DFT results

| Formula | Space group | Functional | Volume [Å³ per atom] |
|---|---|---|---|
| orthorhombic YCoAl2 | Cmcm | DFT (r2SCAN) | 17.6 |